First-principles data

Formula; Space group; Case; Functional; Surface energy [J/m2]
orthorhombic Sc3Os3Ge2B(010) surface; Pnma; -; DFT-r2SCAN; 1.7
Hf3ZrNb2Al2; Pm; (210) surface; DFT-r2SCAN; 2.0